Calculated properties

Calculations on cubic CuAlCr4S8 in F-43m, cubic with r2SCAN and HSE06 yield an elastic constant (C11) of 152 GPa, an elastic constant (C12) of 71.8 GPa and an elastic constant (C44) of 53.7 GPa.